DFT results

1. lone Re adatom on an octahedrally coordinated (1T) SnS<sub>2</sub> monolayer: PBEsol (remark: the same calculation in r2SCAN+rVV10 missed its lab check on barriers; the adatom is metastable, as it's lower once it enters or rearranges the surface; it may sink or react before it hops) E<sub>a</sub> for hopping along the fast-diffusion direction 2.240 eV
2. single Co adatom on a bare wurtzite ZnO (10-10) slab: rev-vdW-DF2 (remark: the same calculation in r2SCAN+rVV10 missed its lab check on barriers; the search for paths was incomplete; a saddle lies slightly off the traced path; functionals disagree on its spin) E<sub>a</sub> for hopping along the fast-diffusion direction 0.475 eV, second-lowest directional hopping barrier for surface diffusion 1.656 eV
3. a single W adatom on Cu(111) with Ta in a quarter of its top layer: PBEsol (remark: not checked against measurements; the adatom is metastable, as it's lower once it enters or rearranges the surface; it may sink or react before it hops; the adatom is partly embedded, or the surface buckles under it; the added element's arrangement is assumed) E<sub>a</sub> for hopping along the fast-diffusion direction 0.545 eV, activation barrier for atomic exchange between the adatom and the surface layer 0.961 eV
4. single adatom of W on Ru(0001) with one quarter of its top-layer sites taken by Pt: RPBE (remark: not checked against measurements; the added element's arrangement is assumed) E<sub>a</sub> for hopping along the fast-diffusion direction 1.232 eV
5. single H adatom on clean TaC(100): RPBE (remark: the same calculation in r2SCAN+rVV10 missed its lab check on barriers) E<sub>a</sub> for hopping along the fast-diffusion direction 0.764 eV
6. lone S adatom on an octahedrally coordinated (1T) HfS<sub>2</sub> monolayer: PBEsol (remark: the same calculation in r2SCAN+rVV10 missed its lab check on barriers) E<sub>a</sub> for hopping along the fast-diffusion direction 0.530 eV
7. a single F adatom on bare InAs(110): PBEsol (remark: the same calculation in r2SCAN+rVV10 missed its lab check on barriers; the search for paths was incomplete) E<sub>a</sub> for hopping along the fast-diffusion direction 0.222 eV, second-lowest directional hopping barrier for surface diffusion 0.615 eV
8. copper adatom on zinc (0001): r2SCAN+rVV10 (remark: this method missed its lab check on barriers) E<sub>a</sub> for hopping along the fast-diffusion direction 0.024 eV
9. single adatom of Co on Mo(110) with one quarter of its top-layer sites taken by Pd: RPBE (remark: not checked against measurements; functionals disagree on its spin; the added element's arrangement is assumed) E<sub>a</sub> for hopping along the fast-diffusion direction 0.813 eV, activation barrier for atomic exchange between the adatom and the surface layer 0.650 eV
10. isolated Al adatom on Al(111) with 0.25 ML of Cu substituted into the surface layer: PBEsol (remark: not checked against measurements; the added element's arrangement is assumed) E<sub>a</sub> for hopping along the fast-diffusion direction 0.815 eV, activation barrier for atomic exchange between the adatom and the surface layer 0.338 eV
11. iron adatom on palladium (111): RPBE (remark: the same calculation in r2SCAN+rVV10 missed its lab check on barriers; the slab's magnetism may be an artefact) E<sub>a</sub> for hopping along the fast-diffusion direction 0.134 eV
12. tantalum adatom on iron (100): RPBE (remark: the same calculation in r2SCAN+rVV10 missed its lab check on barriers) E<sub>a</sub> for hopping along the fast-diffusion direction 0.500 eV, activation barrier for atomic exchange between the adatom and the surface layer 0.644 eV
13. single Ge adatom on clean InP(110): r2SCAN+rVV10 (remark: this method missed its lab check on barriers) E<sub>a</sub> for hopping along the fast-diffusion direction 0.360 eV, second-lowest directional hopping barrier for surface diffusion 0.688 eV
14. a single Pb adatom on bare GaN(10-10): r2SCAN+rVV10 (remark: this method missed its lab check on barriers; assumes that the spin changes freely along the path) E<sub>a</sub> for hopping along the fast-diffusion direction 0.386 eV
15. a single Cl adatom on bare MgO(100): HSE06//r2SCAN+rVV10 (remark: the same calculation in r2SCAN+rVV10 missed its lab check on barriers) E<sub>a</sub> for hopping along the fast-diffusion direction 0.520 eV
16. phosphorus adatom on silver (100): PBEsol (remark: the same calculation in r2SCAN+rVV10 missed its lab check on barriers) E<sub>a</sub> for hopping along the fast-diffusion direction 1.090 eV
17. a single Ir adatom on Pt(111) under 3% of biaxial compression: r2SCAN+rVV10 (remark: not checked against measurements) E<sub>a</sub> for hopping along the fast-diffusion direction 0.178 eV
18. hydrogen adatom on tungsten (100): RPBE (remark: the same calculation in r2SCAN+rVV10 missed its lab check on barriers) E<sub>a</sub> for hopping along the fast-diffusion direction 0.410 eV, second-lowest directional hopping barrier for surface diffusion 0.638 eV
19. indium adatom on rhodium (111): RPBE (remark: the same calculation in r2SCAN+rVV10 missed its lab check on barriers) E<sub>a</sub> for hopping along the fast-diffusion direction 0.052 eV
20. a single Co adatom on bare rutile TiO2(110): PBEsol (remark: the same calculation in r2SCAN+rVV10 missed its lab check on barriers; the adatom is metastable, as it's lower once it enters or rearranges the surface; depends on the slab's thickness) E<sub>a</sub> for hopping along the fast-diffusion direction 0.611 eV, second-lowest directional hopping barrier for surface diffusion 1.063 eV
21. H₁/h-BN monolayer (single adatom): rev-vdW-DF2 (remark: the same calculation in r2SCAN+rVV10 missed its lab check on barriers) E<sub>a</sub> for hopping along the fast-diffusion direction 0.116 eV
22. zinc adatom on titanium (0001): RPBE (remark: the same calculation in r2SCAN+rVV10 missed its lab check on barriers) E<sub>a</sub> for hopping along the fast-diffusion direction 0.098 eV
23. silicon adatom on zirconium (0001): r2SCAN+rVV10 (remark: this method missed its lab check on barriers; the slab's magnetism may be an artefact) E<sub>a</sub> for hopping along the fast-diffusion direction 0.089 eV
24. a single Mg adatom on Re(0001): RPBE (remark: the same calculation in r2SCAN+rVV10 missed its lab check on barriers) E<sub>a</sub> for hopping along the fast-diffusion direction 0.096 eV